First-principles data

| Crystal | Case | Functional | Remark | Result |
|---|---|---|---|---|
| T-phase (P42/nmc) Hf₀.₅Zr₀.₅O₂ (101) film with 6 layers of metal ions and vacuum on both sides | indexed on a 3.6 × 3.6 × 5.2 Å cell, Hf and Zr in alternate planes, bare, doped with 1 La for Hf and 1 F for O per 45 Å² cell, dopants in the middle layers | r2SCAN+rVV10 | not checked against measurements; the doped film is only metastable | site-averaged lanthanum effective coordination number 7.9; average length of the bonds formed by lanthanum 2.435 Å; average Bader charge of La 2.16 e; ⟨N_cat⟩ of F 3; average length of the bonds formed by fluorine 2.250 Å; average Bader charge of F -0.81 e |
| T-phase (P42/nmc) ZrO₂ (101) film with 6 layers of metal ions and vacuum on both sides | indexed on a 3.6 × 3.6 × 5.2 Å cell, with 2 H2O taken up on each face, doped with 1 La for Zr and 1 interstitial H per 45 Å² cell, dopants in the middle layers | r2SCAN+rVV10 | not checked against measurements | site-averaged lanthanum effective coordination number 7.7; average length of the bonds formed by lanthanum 2.445 Å; average Bader charge of La 2.16 e; closest La···H contact distance 3.09 Å; mean change in the vectors of bonds distant from the dopant sites 0.06 Å |